{"formula": "K2ZnV2O7", "sg": "P42/mnm", "xc": "r²SCAN+rVV10", "magnetic moment per atom [μB per atom]": 0.0}
{"formula": "Pt5AlTe2", "sg": "I4/mmm", "xc": "r²SCAN+D4", "V/N [Å³/atom]": 19}